Computed values

LiMg2Pt (Fm-3m) (ε_biax = -1% in the (001) plane) was studied in PBE, where its density of states within about 0.2 eV of the Fermi level equals 0.370 states/eV per atom, its mean Fermi velocity equals 8.136 10⁵ m/s, its energy relative to the unstrained cell equals 0.689 meV/atom and its mean in-plane stress, positive in tension equals -0.745 GPa.